Simulation summary

MACE-MPA-0 (machine-learned potential) run on Ir5NbTa3 in Imm2, no. 44 finished: volume = 15.8 Å3/atom